Computed values

Crystal; System; Theory; Remark; Change in the anion's energy on relaxing from the neutral's geometry [eV]
gaseous Mo(CO)2(N2); name: dicarbonyl(dinitrogen)molybdenum; ωB97M-V//ωB97X-D3(BJ); -; -0.03
gaseous NiCl; name: nickel monochloride; ωB97M-V//ωB97X-D3(BJ); "an electronic state is unsure; a ground state's spin is unsure; not a one-electron transition, so may not be a spectrum's first strong band"; -0.05
gaseous RuF3(NH2); name: amidotrifluororuthenium; ωB97M-V//ωB97X-D3(BJ); a ground state's spin is unsure; -0.14
gaseous RuMeCl2; name: dichloro(methyl)ruthenium; ωB97M-V//ωB97X-D3(BJ); -; -0.16
gaseous WH2F3; name: trifluorodihydridotungsten; ωB97M-V//ωB97X-D3(BJ); "a ground state's spin is unsure; spin-contaminated"; -1.30
gaseous Co(PF3)2; name: bis(trifluorophosphine)cobalt; ωB97M-V//ωB97X-D3(BJ); "a ground state's spin is unsure; spin-contaminated"; -0.39
gaseous W(CO)2(NO); name: dicarbonyl(nitrosyl)tungsten; ωB97M-V//ωB97X-D3(BJ); "a ground state's spin is unsure; spin-contaminated"; -0.10
gaseous Mo(PH3); name: (phosphine)molybdenum; ωB97M-V//ωB97X-D3(BJ); "a species has a lower, rearranged form; the ion is at best metastable"; 0.01